DFT results

At the r²SCAN+rVV10 level, a near-interface Si-O bond (regular, non-defective) in SiO2 on polar-face 4H-SiC, structural model 4 (1.4 Å into the amorphous SiO2 from interface 1, the Si face, (0001), of 4H-SiC against SiO2, total charge 0, reaction: Si-O + H2 → Si-H + H-O) (remark: one path at one site in one model; not checked against measurements) shows a forward barrier of 2.31 eV, a reverse barrier of 0.90 eV and a reaction energy (final less initial state) of 1.41 eV.